First-principles data

optB88-vdW gives W3VS6Se2 (P3m1) a calculated VBM–CBM gap of 0.00 eV.

DFT (r2SCAN) predicts that intermetallic ScRe5 (No. 12) has a calculated VBM–CBM gap of 0.00 eV.